DFT results

Within RPBE, N at the Σ5 (310)[001] symmetric tilt grain boundary in bcc Mo (1.27 solute atoms per nm²) (remark: the same calculation in r2SCAN missed its lab check) is found to have a segregation energy from its most stable site in bulk Mo (negative if bound) (most stable site) of -1.70 eV.